Relaxed structures from a DFT study of MoCl4 adsorbed on Si-terminated tetragonal MoSi2(112) precovered with 19.4 Mo per nm²

They can include metastable forms and reference structures, such as a clean host or a free molecule. Learned potentials proposed many of the starting structures, and made any amorphous part.

A slab (Cl4Mo49Si60), relaxed in rev-vdW-DF2 with the first 48 atoms held:
113
Lattice="12.8556 0 0 -3.222 9.6417 0 0 0 27.5" pbc="T T F"
Si 3.178 3.18 6
Si 9.606 3.18 6
Si -0.039 6.394 6
Si 6.389 6.394 6
Si 3.172 9.608 6
Si 9.6 9.608 6
Si 5.609 2.397 6.673
Si 12.036 2.397 6.673
Si 2.392 5.611 6.673
Si 8.82 5.611 6.673
Si -0.825 8.825 6.673
Si 5.603 8.825 6.673
Mo 1.581 1.583 7.321
Mo 8.009 1.583 7.321
Mo 4.793 4.797 7.321
Mo 11.22 4.797 7.321
Mo 1.576 8.011 7.321
Mo 8.004 8.011 7.321
Si 3.982 0.769 7.968
Si 10.41 0.769 7.968
Si 0.765 3.983 7.968
Si 7.193 3.983 7.968
Si 3.977 7.197 7.968
Si 10.404 7.197 7.968
Si 3.196 3.199 8.641
Si 9.624 3.199 8.641
Si -0.02 6.413 8.641
Si 6.407 6.413 8.641
Si 3.191 9.627 8.641
Si 9.619 9.627 8.641
Mo 5.597 2.385 9.289
Mo 12.024 2.385 9.289
Mo 2.38 5.599 9.289
Mo 8.808 5.599 9.289
Mo -0.836 8.813 9.289
Mo 5.591 8.813 9.289
Si 1.57 1.571 9.937
Si 7.997 1.571 9.937
Si 4.781 4.785 9.937
Si 11.209 4.785 9.937
Si 1.564 7.999 9.937
Si 7.992 7.999 9.937
Si 4 0.787 10.609
Si 10.428 0.787 10.609
Si 0.784 4.001 10.609
Si 7.212 4.001 10.609
Si 3.995 7.215 10.609
Si 10.423 7.215 10.609
Mo 3.185 3.179 11.269
Mo 9.611 3.188 11.265
Mo -0.029 6.408 11.287
Mo 6.401 6.397 11.266
Mo 3.179 9.614 11.284
Mo 9.604 9.627 11.282
Si 5.603 2.374 11.897
Si 12.018 2.393 11.925
Si 2.376 5.586 11.938
Si 8.8 5.606 11.917
Si -0.839 8.813 11.937
Si 5.584 8.804 11.9
Si 11.216 4.818 12.523
Si 8.01 8.02 12.543
Si 1.579 1.602 12.601
Si 8.022 1.567 12.589
Si 4.8 4.779 12.567
Si 1.602 8.025 12.603
Mo 4.007 0.79 13.21
Mo 10.424 0.794 13.202
Mo 0.783 4.015 13.24
Mo 7.237 3.997 13.189
Mo 3.999 7.187 13.182
Mo 10.406 7.248 13.225
Si 3.192 3.197 13.943
Si 9.569 3.171 13.957
Si 0.022 6.437 13.97
Si 6.379 6.407 13.955
Si 3.193 9.565 14.02
Si 9.611 9.639 13.963
Si 5.808 2.373 14.494
Si 5.621 8.828 14.5
Si 12.015 2.487 14.614
Si 2.383 5.599 14.705
Si 8.789 5.699 14.659
Si -0.792 8.871 14.655
Mo 11.186 4.93 15.03
Mo 4.973 4.682 15.134
Mo 7.965 8.095 15.129
Mo 8.068 1.437 15.303
Mo 1.511 1.7 15.257
Mo 1.607 8.081 15.251
Mo 3.989 1.279 15.91
Mo 10.602 0.797 16.02
Mo 7.555 3.889 15.989
Mo 4.228 7.024 16.007
Mo 10.328 7.29 16.087
Mo 0.659 4.094 16.169
Mo 10.303 3.187 16.615
Mo 0.196 0.048 16.702
Mo 3.176 4.009 16.731
Mo 7.003 6.226 16.723
Mo -0.217 6.556 16.743
Mo 3.158 9.549 16.887
Mo 5.822 2.453 17.069
Mo 5.748 8.825 17.053
Mo -0.375 9.056 17.131
Mo 9.489 5.452 17.428
Mo -0.308 2.26 17.525
Mo 2.049 6.252 17.454
Mo 4.631 6.508 18.257
Cl 4.667 3.902 18.784
Cl 7.827 6.203 19.067
Cl 4.405 8.904 19.103
Cl 2.462 6.252 19.796

A slab (Cl4Mo49Si60), relaxed in rev-vdW-DF2 with the first 48 atoms held:
113
Lattice="12.8556 0 0 -3.222 9.6417 0 0 0 27.5" pbc="T T F"
Si 3.178 3.18 6
Si 9.606 3.18 6
Si -0.039 6.394 6
Si 6.389 6.394 6
Si 3.172 9.608 6
Si 9.6 9.608 6
Si 5.609 2.397 6.673
Si 12.036 2.397 6.673
Si 2.392 5.611 6.673
Si 8.82 5.611 6.673
Si -0.825 8.825 6.673
Si 5.603 8.825 6.673
Mo 1.581 1.583 7.321
Mo 8.009 1.583 7.321
Mo 4.793 4.797 7.321
Mo 11.22 4.797 7.321
Mo 1.576 8.011 7.321
Mo 8.004 8.011 7.321
Si 3.982 0.769 7.968
Si 10.41 0.769 7.968
Si 0.765 3.983 7.968
Si 7.193 3.983 7.968
Si 3.977 7.197 7.968
Si 10.404 7.197 7.968
Si 3.196 3.199 8.641
Si 9.624 3.199 8.641
Si -0.02 6.413 8.641
Si 6.407 6.413 8.641
Si 3.191 9.627 8.641
Si 9.619 9.627 8.641
Mo 5.597 2.385 9.289
Mo 12.024 2.385 9.289
Mo 2.38 5.599 9.289
Mo 8.808 5.599 9.289
Mo -0.836 8.813 9.289
Mo 5.591 8.813 9.289
Si 1.57 1.571 9.937
Si 7.997 1.571 9.937
Si 4.781 4.785 9.937
Si 11.209 4.785 9.937
Si 1.564 7.999 9.937
Si 7.992 7.999 9.937
Si 4 0.787 10.609
Si 10.428 0.787 10.609
Si 0.784 4.001 10.609
Si 7.212 4.001 10.609
Si 3.995 7.215 10.609
Si 10.423 7.215 10.609
Mo 3.187 3.187 11.277
Mo 9.609 3.191 11.273
Mo -0.028 6.401 11.27
Mo 6.397 6.401 11.272
Mo 3.184 9.615 11.298
Mo 9.601 9.616 11.274
Si 5.593 2.39 11.91
Si 12.022 2.384 11.918
Si 2.38 5.588 11.925
Si 8.8 5.605 11.918
Si -0.844 8.802 11.915
Si 5.597 8.81 11.913
Si 1.583 1.597 12.569
Si 8.02 1.585 12.598
Si 4.805 4.796 12.567
Si 11.226 4.806 12.551
Si 1.588 8.011 12.574
Si 8.001 8.006 12.578
Mo 3.992 0.792 13.172
Mo 10.433 0.794 13.204
Mo 0.783 4.002 13.21
Mo 7.219 4.024 13.232
Mo 4.013 7.193 13.208
Mo 10.422 7.216 13.226
Si 9.592 3.203 13.928
Si 9.602 9.623 13.934
Si 3.18 3.203 14.04
Si 0.004 6.409 13.957
Si 6.386 6.387 14.01
Si 3.159 9.593 13.957
Si 5.763 2.445 14.536
Si -0.809 2.482 14.642
Si 2.469 5.671 14.599
Si -0.804 8.859 14.576
Si 5.64 8.903 14.582
Si 8.781 5.658 14.69
Mo 11.212 4.883 15.096
Mo 1.562 1.598 15.165
Mo 8.042 1.578 15.225
Mo 4.851 4.72 15.192
Mo 1.554 8.018 15.166
Mo 8.003 8.078 15.159
Mo 4.084 1.048 15.841
Mo 10.544 0.818 16.016
Mo 0.879 4.153 16.01
Mo 4.251 7.181 15.965
Mo -2.409 7.299 16.034
Mo 7.311 4.007 16.147
Mo 0.23 0.065 16.649
Mo 10.046 3.204 16.568
Mo 3.258 9.519 16.605
Mo 6.763 6.438 16.794
Mo 3.11 3.264 16.936
Mo -0.064 6.451 16.855
Mo -0.348 8.896 17.082
Mo 2.384 6.166 17.24
Mo 5.777 9.013 17.214
Mo 5.849 2.336 17.285
Mo -0.329 2.4 17.284
Mo 9.326 5.476 17.282
Mo 4.904 4.924 17.763
Cl 7.292 0.725 18.79
Cl 6.824 7.588 18.971
Cl 4.35 2.929 19.221
Cl 3.43 6.196 19.411

A slab (Cl4Mo49Si60, net moment 0.9 μB), relaxed in rev-vdW-DF2 with the first 48 atoms held:
113
Lattice="12.8556 0 0 -3.222 9.6417 0 0 0 27.5" pbc="T T F"
Si 3.178 3.18 6
Si 9.606 3.18 6
Si -0.039 6.394 6
Si 6.389 6.394 6
Si 3.172 9.608 6
Si 9.6 9.608 6
Si 5.609 2.397 6.673
Si 12.036 2.397 6.673
Si 2.392 5.611 6.673
Si 8.82 5.611 6.673
Si -0.825 8.825 6.673
Si 5.603 8.825 6.673
Mo 1.581 1.583 7.321
Mo 8.009 1.583 7.321
Mo 4.793 4.797 7.321
Mo 11.22 4.797 7.321
Mo 1.576 8.011 7.321
Mo 8.004 8.011 7.321
Si 3.982 0.769 7.968
Si 10.41 0.769 7.968
Si 0.765 3.983 7.968
Si 7.193 3.983 7.968
Si 3.977 7.197 7.968
Si 10.404 7.197 7.968
Si 3.196 3.199 8.641
Si 9.624 3.199 8.641
Si -0.02 6.413 8.641
Si 6.407 6.413 8.641
Si 3.191 9.627 8.641
Si 9.619 9.627 8.641
Mo 5.597 2.385 9.289
Mo 12.024 2.385 9.289
Mo 2.38 5.599 9.289
Mo 8.808 5.599 9.289
Mo -0.836 8.813 9.289
Mo 5.591 8.813 9.289
Si 1.57 1.571 9.937
Si 7.997 1.571 9.937
Si 4.781 4.785 9.937
Si 11.209 4.785 9.937
Si 1.564 7.999 9.937
Si 7.992 7.999 9.937
Si 4 0.787 10.609
Si 10.428 0.787 10.609
Si 0.784 4.001 10.609
Si 7.212 4.001 10.609
Si 3.995 7.215 10.609
Si 10.423 7.215 10.609
Mo 3.187 3.189 11.267
Mo 9.61 3.187 11.271
Mo -0.029 6.407 11.28
Mo 6.394 6.401 11.258
Mo 3.184 9.603 11.286
Mo 9.608 9.625 11.272
Si 5.596 2.371 11.908
Si 12.014 2.392 11.927
Si 2.369 5.594 11.944
Si 8.801 5.604 11.913
Si -0.841 8.806 11.945
Si 5.588 8.799 11.921
Si 8.011 8.018 12.538
Si 1.584 1.608 12.57
Si 8.028 1.567 12.576
Si 4.809 4.784 12.557
Si 11.223 4.82 12.55
Si 1.582 8.028 12.596
Mo 3.994 0.8 13.221
Mo 10.43 0.792 13.223
Mo 0.77 4.02 13.221
Mo 7.228 3.988 13.183
Mo 4.008 7.182 13.246
Mo 10.405 7.233 13.231
Si 12.839 0.014 13.922
Si 3.2 3.225 13.925
Si 9.568 3.183 13.947
Si 6.392 6.396 13.929
Si 3.199 9.577 13.948
Si -0.01 6.423 14.005
Si 5.795 2.349 14.528
Si 8.79 5.688 14.604
Si 5.603 8.817 14.589
Si 11.986 2.519 14.664
Si 2.438 5.654 14.695
Si -0.851 8.874 14.714
Mo 4.983 4.691 15.146
Mo 11.146 4.925 15.105
Mo 8.025 8.085 15.115
Mo 8.102 1.509 15.212
Mo 1.501 1.753 15.17
Mo 1.552 8.082 15.178
Mo 3.933 1.328 15.931
Mo 10.56 0.736 16.039
Mo 7.517 3.907 16.01
Mo 0.773 4.195 16.092
Mo 4.285 7.024 16.058
Mo 10.334 7.278 16.164
Mo 0.341 0.06 16.638
Mo 10.163 3.109 16.644
Mo 7.137 6.277 16.619
Mo 3.12 4.107 16.722
Mo -0.193 6.544 16.812
Mo 3.102 9.503 16.763
Mo 5.815 2.452 17.153
Mo 5.721 8.795 17.186
Mo -0.122 8.941 17.277
Mo -0.318 2.28 17.354
Mo 9.472 5.351 17.424
Mo 2.246 6.465 17.419
Mo 2.853 9.392 19.048
Cl 6.142 2.176 19.536
Cl 5.287 9.306 19.522
Cl 0.44 9.461 19.563
Cl 2.722 7.017 19.701

A slab (Cl4Mo49Si60), relaxed in rev-vdW-DF2 with the first 48 atoms held:
113
Lattice="12.8556 0 0 -3.222 9.6417 0 0 0 27.5" pbc="T T F"
Si 3.178 3.18 6
Si 9.606 3.18 6
Si -0.039 6.394 6
Si 6.389 6.394 6
Si 3.172 9.608 6
Si 9.6 9.608 6
Si 5.609 2.397 6.673
Si 12.036 2.397 6.673
Si 2.392 5.611 6.673
Si 8.82 5.611 6.673
Si -0.825 8.825 6.673
Si 5.603 8.825 6.673
Mo 1.581 1.583 7.321
Mo 8.009 1.583 7.321
Mo 4.793 4.797 7.321
Mo 11.22 4.797 7.321
Mo 1.576 8.011 7.321
Mo 8.004 8.011 7.321
Si 3.982 0.769 7.968
Si 10.41 0.769 7.968
Si 0.765 3.983 7.968
Si 7.193 3.983 7.968
Si 3.977 7.197 7.968
Si 10.404 7.197 7.968
Si 3.196 3.199 8.641
Si 9.624 3.199 8.641
Si -0.02 6.413 8.641
Si 6.407 6.413 8.641
Si 3.191 9.627 8.641
Si 9.619 9.627 8.641
Mo 5.597 2.385 9.289
Mo 12.024 2.385 9.289
Mo 2.38 5.599 9.289
Mo 8.808 5.599 9.289
Mo -0.836 8.813 9.289
Mo 5.591 8.813 9.289
Si 1.57 1.571 9.937
Si 7.997 1.571 9.937
Si 4.781 4.785 9.937
Si 11.209 4.785 9.937
Si 1.564 7.999 9.937
Si 7.992 7.999 9.937
Si 4 0.787 10.609
Si 10.428 0.787 10.609
Si 0.784 4.001 10.609
Si 7.212 4.001 10.609
Si 3.995 7.215 10.609
Si 10.423 7.215 10.609
Mo 3.19 3.183 11.299
Mo 9.607 3.192 11.264
Mo -0.025 6.41 11.29
Mo 6.391 6.396 11.267
Mo 3.185 9.616 11.264
Mo 9.605 9.615 11.267
Si 5.593 2.387 11.901
Si 12.023 2.382 11.929
Si 2.387 5.585 11.938
Si 8.795 5.606 11.913
Si -0.846 8.812 11.934
Si 5.59 8.801 11.902
Si 11.227 4.802 12.543
Si 8.003 8.01 12.534
Si 1.575 1.59 12.595
Si 8.034 1.588 12.557
Si 4.795 4.775 12.629
Si 1.606 8.027 12.57
Mo 4.006 0.787 13.194
Mo 10.438 0.795 13.197
Mo 0.787 3.994 13.206
Mo 7.217 4.014 13.21
Mo 4.004 7.204 13.206
Mo 10.401 7.223 13.216
Si 9.59 3.181 13.943
Si 0.035 6.425 13.95
Si 3.217 9.634 13.919
Si 9.612 9.605 13.943
Si 6.358 6.355 14.01
Si 3.151 3.185 14.053
Si 5.8 2.402 14.515
Si 5.615 8.887 14.522
Si 8.809 5.675 14.6
Si 11.987 2.423 14.672
Si 2.497 5.685 14.71
Si -0.753 8.826 14.662
Mo 11.207 4.894 15.074
Mo 7.978 8.062 15.111
Mo 8.082 1.545 15.165
Mo 1.5 1.555 15.224
Mo 1.708 8.094 15.159
Mo 4.88 4.648 15.344
Mo 4.015 1.19 15.877
Mo 7.56 3.975 16.035
Mo 0.842 4.082 15.971
Mo 4.402 7.189 15.979
Mo 10.52 0.736 16.063
Mo 10.371 7.295 16.067
Mo 10.212 3.11 16.624
Mo -0.069 6.568 16.631
Mo 7.354 6.293 16.745
Mo -3.103 9.627 16.765
Mo 3.183 3.445 16.92
Mo 5.876 2.36 17.053
Mo 5.301 9.188 17.115
Mo 2.889 9.338 17.097
Mo 2.511 6.089 17.25
Mo -0.331 9.037 17.184
Mo -0.338 2.217 17.477
Mo 9.784 5.436 17.491
Mo 0.415 4.645 18.353
Cl 1.587 8.202 18.843
Cl 2.779 4.501 19.184
Cl -1.726 5.573 19.478
Cl -0.148 2.569 19.824
